Task: estimate the LAK on r²SCAN geometries result for a Zn atom (bonded to 4 O; 3.72 Å from the defect) at an O vacancy holding one H (charge -1; as H on metal; the missing O was bonded to 1 Ga and 3 Zn; nearest metals Zn at 2.0 Å, Ga at 2.2 Å, Zn at 2.5 Å, Zn at 2.5 Å and Zn at 2.7 Å) in amorphous InGaZnO4 of low density (5.53 g/cm³) (remark: such values missed their lab check; a learned potential made the glass; it may ionize in a larger cell; metals trap two of the electrons, and in HSE06 such forms are almost never as stable as charge +1).
Answer: zinc-67 quadrupolar coupling C_Q 25.2 MHz